β-Ga2O3 (C2/m) with As on 4.17% of the Ga sites (1.6×10²¹ cm⁻³), periodic array of neutral dopants, site beside 6 O, at the undoped r2SCAN lattice, site symmetry m, no spin-orbit coupling; HSE06 on r2SCAN geometries (remark: not checked against measurements; another form is close in energy, and other methods may prefer it); theoretical mean energy of the As s level in the gap (above the valence band edge): 2.02 eV; theoretical bottom of the As s level in the gap (above the valence band edge): 1.97 eV; theoretical top of the As s level in the gap (above the valence band edge): 2.07 eV; filling of the As s level in the gap: 100 %; share on As of the As s level in the gap: 30 %